Relaxed structures from a DFT study of these cases:
- an N vacancy with added H near the interface of SiO2 on the polar faces of Al0.25Ga0.75N
- an N vacancy near the interface of SiO2 on the polar faces of Al0.25Ga0.75N

They can include metastable forms and reference structures, such as a clean host or a free molecule. Learned potentials proposed many of the starting structures, and made any amorphous part.

A periodic cell (Al20Ga59H7N74O73Si33, charge +2), relaxed in r2SCAN:
266
Lattice="11.4786 0 0 -0.4415 11.4701 0 0.8757 -0.6175 24.9292" pbc="T T T"
N 2.272 8.816 0.439
N 8.463 7.161 0.501
N 4.584 11.041 0.574
N 9.369 4.138 0.682
N 6.21 4.875 0.744
N 3.264 5.699 0.718
N 0.128 6.428 0.695
N 5.393 7.907 0.679
N 1.001 3.376 0.844
N 10.724 9.542 0.832
N 7.744 10.299 0.831
N 1.848 0.397 0.856
N 10.339 1.116 0.926
N 7.187 1.884 0.857
N 4.097 2.679 0.954
Ga 7.996 5.386 1.24
Ga 1.889 7.011 1.247
Ga 10.26 7.692 1.216
Ga 4.063 9.275 1.192
Ga 6.754 0.064 1.322
Ga 3.709 0.829 1.292
Ga 11.12 4.68 1.319
Ga 7.182 8.493 1.292
Al 1.022 10.046 1.256
Al 0.56 1.638 1.442
Ga 8.974 2.372 1.383
Ga 2.752 3.959 1.415
Al 4.987 6.153 1.368
Al 9.449 10.834 1.407
Ga 5.875 3.15 1.486
N 7.99 5.426 3.237
N 10.234 7.699 3.206
N 7.114 8.464 3.248
N 4.065 9.204 3.215
N 1.062 9.963 3.191
N 6.729 0.071 3.286
N 3.685 0.836 3.283
N 0.589 1.627 3.317
N 8.925 2.388 3.337
N 11.13 4.669 3.279
N 4.965 6.196 3.283
N 1.935 6.989 3.256
N 9.4 10.774 3.29
N 5.865 3.184 3.408
N 2.77 3.978 3.361
Ga 0.126 6.461 3.846
Al 5.381 7.968 3.847
Ga 10.737 9.482 3.827
Ga 1.909 0.306 3.85
Ga 10.275 1.108 3.886
Ga 7.162 1.853 3.947
Ga 4.082 2.635 3.929
Ga 0.995 3.421 3.925
Ga 9.348 4.19 3.898
Al 6.278 4.95 3.908
Al 3.221 5.725 3.901
Ga 8.467 7.2 3.86
Al 2.342 8.737 3.859
Ga 7.613 10.254 3.877
Ga 4.531 10.997 3.888
N 1.891 0.315 5.821
N 10.258 1.1 5.832
N 6.276 4.938 5.82
N 3.184 5.724 5.833
N 0.142 6.429 5.843
N 8.461 7.219 5.823
N 5.362 8.003 5.777
N 2.356 8.71 5.814
N 10.716 9.492 5.793
N 7.559 10.289 5.846
N 7.134 1.817 5.899
N 4.071 2.628 5.892
N 0.959 3.432 5.876
N 9.392 4.196 5.858
N 4.546 10.98 5.877
Ga 3.66 0.818 6.441
Ga 0.552 1.607 6.404
Ga 8.922 2.384 6.424
Al 11.13 4.675 6.417
Al 1.874 6.957 6.403
Ga 10.24 7.71 6.396
Al 4.092 9.232 6.427
Ga 0.998 10 6.405
Ga 9.361 10.77 6.383
Al 6.71 0.065 6.453
Ga 5.85 3.158 6.498
Ga 2.744 3.921 6.457
Ga 8.031 5.441 6.493
Ga 4.975 6.221 6.472
Ga 7.131 8.49 6.462
N 11.122 4.643 8.316
N 10.194 7.721 8.349
N 9.342 10.766 8.325
N 6.682 0.082 8.369
N 3.632 0.85 8.427
N 0.576 1.573 8.355
N 8.909 2.373 8.356
N 1.878 6.935 8.352
N 7.081 8.466 8.44
N 4.119 9.21 8.386
N 0.989 10.052 8.411
N 5.813 3.187 8.489
N 2.78 3.868 8.462
N 7.977 5.42 8.462
N 5.023 6.217 8.492
Al 1.886 0.366 8.927
Ga 10.239 1.087 8.907
Ga 11.508 6.437 8.898
Ga 2.325 8.739 8.879
Ga 10.634 9.495 8.935
Ga 7.166 1.853 9.034
Al 4.097 2.595 8.994
Ga 0.944 3.364 8.966
Ga 9.351 4.147 8.999
Ga 3.251 5.674 8.969
Ga 7.575 10.273 8.987
Ga 4.508 11.023 8.982
Al 6.281 4.921 9.14
Ga 8.442 7.215 9.082
Al 5.39 7.976 9.114
N 1.857 0.364 10.816
N 10.241 1.115 10.815
N 11.547 6.47 10.821
N 4.058 2.579 10.906
N 9.393 4.103 10.923
N 2.271 8.687 10.92
N 10.643 9.521 10.927
N 7.596 10.302 10.897
N 7.239 1.858 10.976
N 0.945 3.293 10.99
N 8.459 7.232 11.039
N 6.278 4.916 11.122
N 3.166 5.698 11.05
Al 1.787 6.908 11.106
N 5.301 8.044 11.092
Ga 0.934 10.06 11.124
O 4.38 10.923 11.05
Ga 2.719 3.861 11.256
Al 0.48 1.496 11.478
Al 8.999 2.369 11.524
Ga 11.136 4.678 11.532
Ga 9.349 10.835 11.452
Ga 5.853 3.059 11.616
Al 3.947 9.24 11.609
Ga 3.533 0.89 11.746
Ga 8.138 5.405 11.697
Ga 10.246 7.72 11.707
Ga 7.165 8.554 11.654
Ga 4.971 6.21 11.832
Ga 6.926 0.192 11.919
O 11.698 0.92 13.092
H 3.333 0.632 13.235
O 5.58 2.096 13.165
O 9.302 2.151 13.219
O 11.473 5.181 13.24
H 10.529 7.906 13.206
H 2.199 8.718 13.153
O 2.984 9.249 13.334
O 8.801 5.366 13.379
O 7.299 9.017 13.438
O 9.031 11.077 13.617
O 4.925 6.263 13.655
Si 7.395 10.569 13.849
Si 10.311 1.099 13.907
Si 10.181 5.283 14.212
Si 5.35 2.548 14.695
O 3.808 3.045 14.839
O 6.485 3.681 14.94
O 4.317 10.508 14.935
Si 3.247 9.338 15.061
O 10.261 4 15.184
O 2.992 5.446 15.248
Si 4.329 6.397 15.154
O 10.244 6.568 15.227
O 6.87 10.893 15.34
O 10.729 1.469 15.418
O 3.8 7.91 15.393
O 1.271 3.301 15.628
O 5.589 1.359 15.766
Si 2.769 3.91 15.754
Si 5.826 -0.217 15.919
O 1.905 9.598 15.884
Si 11.189 2.955 15.965
O 7.985 5.543 16.056
Si 7.334 4.054 16.263
O 5.342 6.243 16.414
Si 9.13 6.671 16.391
O 8.707 8.247 16.555
O 8.358 2.901 16.748
O 10.929 9.71 16.679
Si 0.959 9.439 17.235
O 3.211 3.859 17.286
Si 9.49 9.401 17.399
O 5.048 10.683 17.373
O 10.823 3.01 17.547
O 6.258 4.113 17.481
O 8.538 10.693 17.665
O 9.684 6.243 17.85
Si 5.81 5.619 17.862
O 1.082 7.976 17.949
Si 9.284 2.896 18.101
O 1.439 10.589 18.279
O 7.114 6.244 18.635
Si 3.229 4.624 18.709
O 1.933 5.581 18.847
O 4.535 5.586 18.837
O 9.1 1.531 18.922
O 9.938 8.924 18.883
Si 5.442 -0.385 18.962
Si 8.524 0.032 19.03
Si 8.644 5.747 19.002
O 4.481 0.91 19.118
O 8.825 4.131 19.054
O 6.945 0.079 19.263
Si 1.471 7.074 19.273
Si 1.701 -0.357 19.821
O 3.349 3.423 19.755
O 4.516 9.765 19.784
O 2.108 1.186 20.039
O 2.722 7.819 19.968
Si 3.585 1.87 20.094
Si 10.005 9.818 20.244
O 11.209 10.885 20.248
O 11.726 6.853 20.337
O 8.672 10.715 20.32
O 9.079 6.42 20.39
Si 3.337 9.118 20.711
O 2.188 10.251 20.817
Si 10.342 7.096 21.14
O 10.17 8.689 21.364
O 4.369 1.942 21.498
O 5.754 -0.256 22.075
O 3.669 8.658 22.241
Si 5.239 1.167 22.596
O 10.21 6.46 22.663
O 5.333 4.158 23.237
O 1.563 7.291 23.217
O 6.151 8.617 23.154
O 11.493 4.212 23.29
O 2.734 4.685 23.337
O 6.446 1.919 23.384
O 10.146 1.888 23.389
O 8.775 4.11 23.376
O 7.405 6.236 23.389
O 1.519 0.86 23.488
O 4.673 6.586 23.529
O 8.731 8.306 23.544
Si 2.698 8.365 23.53
Ga 5.989 10.355 23.502
O 8.175 -0.581 23.558
O 10.312 10.332 23.625
O 4.102 0.662 23.723
Ga 7.011 3.707 23.715
Ga 1.165 5.554 23.659
Si 8.965 6.723 23.683
O 1.999 9.846 23.662
Si 10.191 3.437 23.789
Si 4.186 5.056 23.837
Si 6.145 7.211 23.823
Ga 11.253 0.577 23.864
Si 2.696 -0.067 24.018
Si 8.835 9.834 23.984
H 1.907 2.751 24.746
H 11.545 9.014 24.739
H 8.019 1.244 24.76
H 5.063 2.109 24.869

A periodic cell (Al20Ga59H7N74O73Si33, charge +2), relaxed in r2SCAN:
266
Lattice="11.4786 0 0 -0.4415 11.4701 0 0.8757 -0.6175 24.9292" pbc="T T T"
N 2.272 8.811 0.431
N 8.464 7.158 0.494
N 4.585 11.038 0.574
N 9.371 4.132 0.683
N 6.213 4.867 0.742
N 3.265 5.691 0.714
N 0.129 6.42 0.693
N 5.395 7.9 0.677
N 1.004 3.368 0.843
N 10.726 9.537 0.828
N 7.744 10.291 0.827
N 1.848 0.39 0.852
N 10.341 1.111 0.929
N 7.189 1.877 0.861
N 4.101 2.672 0.954
Ga 7.999 5.382 1.238
Ga 1.89 7.004 1.242
Ga 10.262 7.686 1.211
Ga 4.063 9.269 1.186
Ga 6.756 0.056 1.324
Ga 3.71 0.823 1.292
Ga 11.123 4.672 1.319
Ga 7.184 8.486 1.291
Al 1.024 10.039 1.254
Al 0.562 1.63 1.444
Ga 8.976 2.367 1.389
Ga 2.754 3.95 1.415
Al 4.988 6.145 1.364
Al 9.45 10.827 1.404
Ga 5.878 3.144 1.489
N 7.995 5.416 3.239
N 10.238 7.689 3.2
N 7.119 8.454 3.246
N 4.069 9.195 3.209
N 1.065 9.954 3.187
N 6.733 0.06 3.289
N 3.687 0.828 3.283
N 0.592 1.618 3.32
N 8.929 2.377 3.343
N 11.135 4.657 3.28
N 4.968 6.184 3.278
N 1.938 6.978 3.25
N 9.404 10.765 3.289
N 5.868 3.174 3.412
N 2.772 3.965 3.362
Ga 0.127 6.45 3.843
Al 5.384 7.957 3.84
Ga 10.741 9.471 3.825
Ga 1.912 0.297 3.852
Ga 10.281 1.095 3.892
Ga 7.166 1.843 3.95
Ga 4.083 2.624 3.934
Ga 0.998 3.41 3.933
Ga 9.353 4.18 3.901
Al 6.281 4.941 3.908
Al 3.224 5.713 3.895
Ga 8.475 7.191 3.861
Al 2.345 8.727 3.853
Ga 7.619 10.243 3.879
Ga 4.533 10.987 3.887
N 1.896 0.305 5.821
N 10.267 1.084 5.842
N 6.28 4.927 5.823
N 3.189 5.707 5.824
N 0.142 6.414 5.837
N 8.473 7.207 5.825
N 5.367 7.989 5.767
N 2.36 8.697 5.799
N 10.723 9.476 5.788
N 7.569 10.275 5.85
N 7.14 1.805 5.906
N 4.072 2.613 5.903
N 0.964 3.416 5.889
N 9.4 4.181 5.864
N 4.549 10.97 5.877
Al 6.715 0.048 6.448
Ga 0.562 1.589 6.421
Ga 8.931 2.369 6.427
Al 11.136 4.666 6.427
Al 1.878 6.942 6.388
Ga 10.252 7.699 6.409
Al 4.095 9.216 6.418
Ga 1.004 9.986 6.404
Ga 9.375 10.75 6.39
Ga 3.659 0.802 6.452
Ga 5.853 3.146 6.494
Ga 2.748 3.912 6.465
Ga 8.04 5.429 6.489
Ga 4.972 6.211 6.468
Ga 7.133 8.471 6.457
N 11.129 4.632 8.331
N 1.88 6.912 8.312
N 9.364 10.74 8.337
N 6.693 0.058 8.365
N 3.63 0.831 8.45
N 0.587 1.546 8.383
N 8.918 2.354 8.365
N 10.214 7.711 8.367
N 7.083 8.439 8.434
N 4.126 9.19 8.362
N 0.999 10.038 8.389
N 5.815 3.174 8.498
N 2.784 3.856 8.482
N 7.988 5.406 8.457
N 5.015 6.206 8.489
Ga 10.245 1.063 8.917
Ga 0.062 6.43 8.92
Ga 2.325 8.713 8.87
Al 1.886 0.322 8.963
Ga 7.169 1.83 9.01
Al 4.096 2.58 8.994
Ga 0.947 3.346 8.974
Ga 9.357 4.134 9.002
Ga 3.237 5.679 8.981
Ga 10.676 9.484 8.968
Ga 7.594 10.24 8.962
Ga 4.513 10.988 8.968
Al 6.284 4.926 9.114
Ga 8.456 7.202 9.076
Al 5.383 7.965 9.119
N 10.232 1.091 10.832
N 11.574 6.455 10.849
N 2.292 8.653 10.827
N 1.86 0.314 10.876
N 4.07 2.567 10.934
N 9.39 4.074 10.932
N 7.624 10.246 10.873
N 7.208 1.816 10.974
N 0.95 3.269 11.002
N 8.468 7.21 11.033
N 10.688 9.51 10.971
O 4.432 10.905 11.023
N 6.285 4.917 11.094
N 3.162 5.69 11.072
N 5.296 8.028 11.097
Al 1.801 6.925 11.22
Ga 2.716 3.857 11.264
Ga 1.004 9.982 11.278
Al 0.474 1.478 11.497
Al 8.979 2.336 11.513
Ga 5.85 3.079 11.482
Ga 11.14 4.662 11.536
Ga 9.363 10.802 11.467
Ga 3.54 0.834 11.72
Ga 8.143 5.394 11.69
Ga 10.252 7.703 11.719
Ga 7.155 8.508 11.652
Al 3.9 9.208 11.682
Ga 6.874 0.05 11.788
Ga 4.97 6.206 11.84
O 11.622 1 13.126
H 3.561 0.745 13.24
O 9.141 2.118 13.242
H 10.465 7.866 13.227
O 2.974 9.336 13.188
O 5.821 2.235 13.308
O 11.425 5.153 13.255
H 6.784 2.106 13.441
O 8.743 5.343 13.395
O 7.273 9.004 13.432
O 8.98 11.076 13.621
O 4.973 6.129 13.661
Si 7.336 10.561 13.818
Si 10.223 1.115 13.927
Si 10.131 5.287 14.219
O 3.759 3.086 14.797
Si 3.17 9.344 14.819
Si 5.295 2.636 14.89
O 4.181 10.592 14.988
O 6.429 3.749 15.089
Si 4.325 6.435 15.121
O 10.201 4.01 15.202
O 2.96 5.5 15.227
O 10.21 6.577 15.225
O 3.875 7.971 15.212
O 6.781 10.945 15.281
O 10.65 1.497 15.435
O 1.229 3.34 15.636
Si 2.715 3.977 15.74
O 5.53 1.384 15.847
O 1.86 9.494 15.763
Si 5.744 -0.227 15.931
Si 11.143 2.976 15.98
O 7.959 5.598 16.101
Si 7.328 4.125 16.379
O 5.288 6.278 16.434
Si 9.118 6.724 16.404
O 8.702 8.3 16.543
O 10.936 9.734 16.69
O 8.331 2.942 16.813
O 3.231 3.901 17.248
Si 0.992 9.411 17.151
Si 9.497 9.44 17.401
O 5.108 10.663 17.397
O 10.805 3.042 17.568
O 6.253 4.188 17.588
O 8.568 10.751 17.678
Si 5.777 5.705 17.898
O 9.666 6.297 17.864
O 1.07 7.96 17.915
Si 9.276 2.942 18.155
O 1.526 10.554 18.193
Si 3.227 4.64 18.696
O 7.093 6.333 18.658
O 1.908 5.564 18.83
O 4.497 5.644 18.862
O 9.897 8.917 18.883
Si 5.482 -0.408 18.98
O 9.09 1.58 18.978
Si 8.623 5.818 19.022
Si 8.551 0.061 19.061
O 4.528 0.897 19.114
O 8.815 4.199 19.08
Si 1.457 7.07 19.242
O 6.976 0.064 19.311
Si 1.75 -0.375 19.725
O 3.384 3.413 19.708
O 4.547 9.738 19.79
O 2.135 1.176 19.95
O 2.711 7.812 19.94
Si 3.608 1.86 20.061
O 11.25 10.877 20.129
Si 10.038 9.828 20.223
O 11.719 6.846 20.315
O 8.726 10.751 20.343
O 9.062 6.486 20.41
Si 3.34 9.102 20.689
O 2.208 10.253 20.768
Si 10.357 7.122 21.143
O 10.235 8.721 21.363
O 4.353 1.934 21.488
O 5.742 -0.26 22.075
O 3.657 8.639 22.221
Si 5.229 1.167 22.588
O 10.221 6.47 22.66
O 5.334 4.154 23.232
O 1.553 7.29 23.217
O 6.143 8.617 23.157
O 11.491 4.209 23.288
O 2.735 4.685 23.332
O 6.442 1.915 23.373
O 10.143 1.884 23.389
O 8.775 4.108 23.375
O 7.408 6.237 23.383
O 1.516 0.859 23.488
O 4.676 6.58 23.526
O 8.733 8.309 23.527
Si 2.695 8.361 23.518
Ga 5.988 10.357 23.5
O 8.173 -0.581 23.557
O 2.007 9.848 23.645
O 10.313 10.332 23.632
O 4.097 0.671 23.722
Ga 7.011 3.7 23.712
Ga 1.164 5.551 23.656
Si 8.968 6.726 23.675
Si 10.19 3.433 23.789
Si 4.186 5.051 23.833
Si 6.146 7.208 23.82
Ga 11.252 0.578 23.869
Si 2.696 -0.067 24.014
Si 8.834 9.833 23.981
H 1.909 2.74 24.746
H 11.546 9.008 24.735
H 8.024 1.238 24.764
H 5.068 2.101 24.869

A periodic cell (Al20Ga59H7N74O73Si33, charge +2), relaxed in r2SCAN:
266
Lattice="11.4786 0 0 -0.4415 11.4701 0 0.8757 -0.6175 24.9292" pbc="T T T"
N 2.285 8.809 0.448
N 8.475 7.154 0.499
N 4.602 11.039 0.584
N 9.385 4.13 0.698
N 3.281 5.691 0.729
N 0.143 6.419 0.71
N 5.406 7.904 0.691
N 6.225 4.867 0.759
N 10.736 9.534 0.847
N 7.759 10.296 0.846
N 1.864 0.39 0.871
N 10.354 1.108 0.942
N 7.205 1.876 0.877
N 1.019 3.367 0.856
N 4.119 2.67 0.962
Ga 10.273 7.683 1.224
Ga 4.078 9.273 1.202
Ga 6.769 0.055 1.342
Ga 3.729 0.821 1.302
Ga 11.138 4.671 1.332
Ga 8.013 5.381 1.251
Ga 1.906 7.004 1.258
Ga 7.199 8.487 1.303
Al 1.037 10.037 1.265
Ga 8.992 2.364 1.406
Ga 2.772 3.947 1.423
Al 5.004 6.147 1.379
Al 9.463 10.827 1.425
Al 0.576 1.629 1.456
Ga 5.894 3.143 1.504
N 10.255 7.686 3.217
N 4.093 9.193 3.227
N 1.085 9.949 3.198
N 6.756 0.055 3.308
N 3.714 0.824 3.292
N 0.609 1.614 3.33
N 11.154 4.654 3.292
N 8.016 5.417 3.256
N 4.992 6.185 3.296
N 1.959 6.974 3.266
N 7.141 8.453 3.265
N 9.422 10.763 3.31
N 8.95 2.373 3.363
N 5.892 3.171 3.428
N 2.797 3.961 3.37
Ga 10.761 9.469 3.838
Ga 1.937 0.294 3.853
Ga 10.302 1.091 3.913
Ga 4.107 2.619 3.946
Ga 1.021 3.407 3.937
Ga 9.373 4.178 3.914
Al 6.304 4.938 3.924
Al 3.249 5.709 3.906
Ga 0.148 6.447 3.855
Ga 8.493 7.191 3.884
Al 5.408 7.957 3.862
Al 2.369 8.723 3.864
Ga 7.64 10.241 3.906
Ga 4.557 10.985 3.907
Ga 7.187 1.836 3.968
N 1.931 0.301 5.814
N 6.311 4.922 5.842
N 3.223 5.7 5.835
N 5.4 7.988 5.798
N 2.392 8.691 5.808
N 10.747 9.473 5.8
N 10.296 1.077 5.866
N 7.165 1.792 5.924
N 4.104 2.606 5.912
N 0.992 3.412 5.888
N 9.424 4.179 5.878
N 0.169 6.407 5.852
N 8.496 7.209 5.858
N 7.598 10.271 5.887
N 4.583 10.965 5.897
Ga 0.604 1.583 6.42
Ga 8.952 2.365 6.437
Al 11.165 4.653 6.433
Al 1.91 6.936 6.393
Ga 10.285 7.698 6.421
Al 4.121 9.218 6.44
Ga 1.036 9.986 6.399
Ga 9.406 10.742 6.424
Al 6.742 0.042 6.492
Ga 3.688 0.794 6.468
Ga 5.884 3.137 6.512
Ga 2.776 3.902 6.468
Ga 8.066 5.425 6.511
Ga 5.004 6.205 6.484
Ga 7.16 8.475 6.497
N 11.166 4.607 8.339
N 1.917 6.897 8.315
N 6.727 0.043 8.425
N 0.643 1.538 8.372
N 8.942 2.354 8.37
N 10.26 7.71 8.385
N 4.151 9.192 8.386
N 1.04 10.036 8.361
N 9.41 10.73 8.386
N 3.664 0.82 8.453
N 5.858 3.163 8.504
N 2.816 3.843 8.473
N 8.021 5.409 8.488
N 5.054 6.203 8.517
N 7.114 8.448 8.509
Ga 10.3 1.089 8.883
Ga 0.101 6.406 8.9
Ga 2.337 8.713 8.87
Al 1.925 0.301 8.992
Al 4.135 2.568 8.996
Ga 0.99 3.324 8.992
Ga 9.393 4.125 9.014
Ga 3.272 5.653 8.971
Ga 10.765 9.478 8.989
Ga 7.634 10.25 9.036
Ga 4.531 10.993 9.031
Ga 7.205 1.825 9.061
Al 6.315 4.903 9.145
Ga 8.504 7.202 9.081
Al 5.394 7.969 9.123
N 10.323 1.162 10.788
N 0.163 6.393 10.829
N 2.253 8.618 10.798
N 1.896 0.29 10.879
N 4.112 2.564 10.894
N 9.433 4.079 10.943
N 7.294 1.826 11.013
N 0.993 3.238 11.045
N 8.608 7.174 11.049
N 10.796 9.492 11.003
N 7.757 10.314 10.981
N 6.318 4.896 11.118
N 3.195 5.642 11.061
N 5.082 8.001 11.146
O 4.361 10.901 11.076
Al 1.858 6.884 11.166
Ga 2.764 3.813 11.274
Ga 9.554 10.882 11.335
Al 0.545 1.437 11.539
Al 9.053 2.347 11.541
Ga 1.093 10 11.516
Ga 5.89 3.028 11.62
Ga 11.185 4.625 11.555
Ga 8.162 5.356 11.704
Ga 10.45 7.645 11.714
H 5.843 8.37 11.715
Al 3.735 9.286 11.671
Ga 3.569 0.895 11.776
Ga 4.954 6.106 11.863
Ga 7.846 8.648 11.866
Ga 7.024 0.211 12.048
O 11.605 0.688 13.079
O 2.566 9.592 13.08
O 5.566 2.049 13.155
O 9.329 2.059 13.227
H 10.535 7.867 13.232
H 3.245 0.866 13.265
O 11.438 5.181 13.258
O 8.758 5.352 13.395
O 7.36 8.988 13.554
O 5.009 6.047 13.669
Si 10.291 1.012 13.998
Si 7.383 10.558 14.024
O 8.969 11.055 14.005
Si 10.143 5.291 14.221
Si 5.29 2.545 14.673
O 3.672 7.967 14.743
Si 2.981 9.409 14.702
O 3.764 3.113 14.796
O 4.106 10.554 14.82
O 6.453 3.658 14.874
Si 4.241 6.477 15.035
O 10.198 4.014 15.196
O 2.924 5.514 15.223
O 10.19 6.593 15.21
O 10.797 1.51 15.439
O 6.637 10.781 15.42
O 1.227 3.385 15.65
O 5.462 1.35 15.746
Si 2.735 3.976 15.735
O 1.829 9.512 15.809
Si 5.572 -0.251 15.882
Si 11.156 3.01 15.995
O 7.869 5.644 15.971
Si 7.238 4.149 16.193
Si 9.044 6.73 16.342
O 5.148 6.526 16.398
O 8.655 8.314 16.487
O 8.249 3.013 16.737
O 10.906 9.724 16.651
Si 0.939 9.421 17.184
O 3.183 3.908 17.264
O 6.095 4.282 17.332
Si 9.459 9.447 17.344
O 4.752 10.659 17.328
O 10.722 3.07 17.562
O 8.557 10.777 17.579
Si 5.68 5.78 17.781
O 9.567 6.28 17.803
O 1.033 7.963 17.921
Si 9.167 2.976 18.088
O 1.435 10.567 18.236
O 7.006 6.347 18.565
Si 3.18 4.649 18.7
O 4.449 5.663 18.808
O 9.845 8.943 18.836
Si 5.335 -0.411 18.906
Si 8.458 0.065 18.939
O 8.944 1.599 18.881
O 1.855 5.567 18.86
O 8.689 4.205 19.043
Si 8.52 5.822 18.964
O 6.874 -0.013 19.088
O 4.461 0.932 19.131
Si 1.397 7.072 19.255
O 3.333 3.436 19.735
Si 1.665 -0.363 19.773
O 4.444 9.76 19.779
O 2.077 1.182 20.004
O 2.642 7.809 19.971
Si 3.549 1.88 20.092
Si 9.932 9.853 20.184
O 8.615 10.776 20.244
O 11.159 10.895 20.165
O 11.63 6.88 20.295
O 8.968 6.493 20.351
Si 3.267 9.109 20.702
O 2.116 10.243 20.805
Si 10.251 7.137 21.099
O 10.081 8.734 21.323
O 4.316 1.94 21.512
O 5.764 -0.243 22.064
O 3.638 8.654 22.224
Si 5.224 1.171 22.588
O 10.157 6.473 22.611
O 5.346 4.174 23.237
O 1.555 7.288 23.235
O 6.131 8.625 23.17
O 11.481 4.235 23.298
O 6.431 1.924 23.38
O 10.164 1.888 23.4
O 8.778 4.106 23.395
O 2.743 4.677 23.353
O 7.394 6.236 23.394
O 1.529 0.856 23.506
O 4.665 6.594 23.544
Si 2.699 8.357 23.535
Ga 5.998 10.37 23.497
O 8.187 -0.579 23.568
O 8.718 8.307 23.564
O 10.324 10.325 23.64
O 4.112 0.645 23.731
Ga 7.013 3.703 23.725
Ga 1.177 5.55 23.672
Si 8.955 6.722 23.68
O 2.002 9.838 23.681
Si 10.197 3.437 23.803
Si 4.194 5.056 23.848
Si 6.141 7.216 23.834
Ga 11.262 0.571 23.88
Si 2.705 -0.075 24.033
Si 8.844 9.833 23.999
H 8.043 1.235 24.779
H 1.925 2.739 24.759
H 11.554 9.008 24.754
H 5.096 2.097 24.877
